DFT results

[r²SCAN on r²SCAN+rVV10 geometries] pristine W(110), surface W atom (bonded to 10 W, and to C and Ru of the adsorbate; 0.1 Å above the adsorbate-free surface's top heavy atom; one of 2 alike) beside intact adsorbed (2,4-dimethylpentadienyl)(ethylcyclopentadienyl)ruthenium, adsorbate coverage of 0.88 per nm² (remark: partly dissociated, with a bond stretched by over 18%): W Bader charge (ground state) = 0.23 e, final-state Bader charge of W, including the core-hole charge = -0.36 e